First-principles data

Ni3AuIn2 (P6/mmm, No. 191) / PET-OMat-S (machine-learned potential) / formation energy from the elements -0.05 eV per atom